Simulation summary

r2SCAN meta-GGA gives CaTlO2Cl [P21/m, No. 11] a hole effective mass along the b axis of 2.7 m0, a c-axis hole effective mass of 3.7 m0 and a hole effective mass along a* of 30 m0.
r2SCAN+rVV10 gives C4H6N4O7 [P-1, No. 2] a hole effective mass m_h* at 18° to the [1−11] axis of 35 m0.
r2SCAN+rVV10 predicts that C14H20N2O2S [P21, No. 4] has a hole effective mass along the b axis of 3.4 m0, a hole effective mass at 6° from the a* axis of 6.5 m0 and a m_h* (6° from c) of 19 m0.
r2SCAN+rVV10 gives OsAg2Br6 [R-3, No. 148] a m* of holes parallel to the (001) plane of 4.0 m0 and a c-axis hole effective mass of 4.2 m0.
r2SCAN meta-GGA predicts that LaZnF5 [C2/c] has a hole effective mass along a* of 0.78 m0 and a c-axis hole effective mass of 1.6 m0.
r2SCAN+rVV10 predicts that GdS2H2Br [P21/m, No. 11] has a hole effective mass along the b axis of 0.57 m0, a hole effective mass along a* of 2.3 m0 and a c-axis hole effective mass of 6.3 m0.
r2SCAN meta-GGA gives PtSrF6 [R-3m, No. 166] a m* of holes parallel to the (001) plane of 7.0 m0 and a c-axis hole effective mass of 17 m0.
r2SCAN+rVV10 gives SrCaMgSbAs [Cmc21] a c-axis hole effective mass of 0.19 m0, a hole effective mass along the b axis of 0.59 m0 and an a-axis hole effective mass of 1.1 m0.